## a Si vacancy with added 4 H near the interface of nitrided SiO2 on 4H-SiC(11-20), 2.2 Å into the 4H-SiC from interface 1
DFT-HSE06 results
remark: one site in one model; this method missed its lab check
isotropic C-13 hyperfine coupling of the atom with the largest spin density, charge state +1: 83.3 MHz